Computed values

We ran MS2 on Pt2YSb2 (space group I4/mmm, No. 139) (remark: doubtful: it includes the strain energy of another functional's geometry) and found that its formation energy is -0.61 eV/atom.

When Cr2TlLi3F12 (space group P-3, No. 147) is calculated with PBE+U, the formation energy is -2.90 eV/atom.

We ran optB88-vdW on GaSr2SbO6 (space group P4/mmm, No. 123) and found that its formation energy is -2.47 eV/atom.

When CuLi3F6 (space group P21/c, No. 14) is calculated with GGA-PBE, the formation energy is -2.33 eV/atom.

We ran PET-OMAD-S (machine-learned potential) on an isolated sheet of BiSbTe3 and found that its formation energy is -0.15 eV/atom.

When Ga3O4 (space group Fd-3m, No. 227) is calculated with GGA-PBE, the formation energy is -1.58 eV/atom.

We ran LAK on Ta3Nb2 (space group I4/mmm, No. 139) (remark: doubtful: it includes the strain energy of another functional's geometry) and found that its formation energy is 0.02 eV/atom.

We ran SevenNet-0 (machine-learned potential) on TiAl4C4 (space group P-3m1, No. 164) and found that its formation energy is -0.29 eV/atom.